Crystal	Symmetry	Method	Remark	Formation energy [eV/atom]	observed
barium strontium cadmium telluride BaSr$_2$CdTe$_4$	P2/m	rMS-RPBEl	-	-1.36	-
GaAsS3Se	P1	DFT-r2SCAN	-	-0.35	-
YCuIn3	I4mm	MS-PBEl	doubtful: it includes the strain energy of another functional's geometry	-0.33	-
scandium aluminum fluoride Sc$_2$AlF$_9$	P-3m1	DFT-PBEsol	-	-3.84	-
GeO2	I4/m	r2SCAN+rVV10	doubtful: it includes the strain energy of another functional's geometry	-1.81	GeO2 (phase not stated): formation enthalpy = -580 kJ/mol, or -2 eV/atom (298 K)
In$_4$AlAsSb$_4$	R3m	DFT-r2SCAN	-	-0.25	-
LaPt2Ga	R-3m	DFT-HSE06	doubtful: it includes the strain energy of another functional's geometry	-1.13	-
W$_6$Pb$_2$GeP$_3$	Cmm2	PET-OMAD-S (machine-learned potential)	-	0.15	-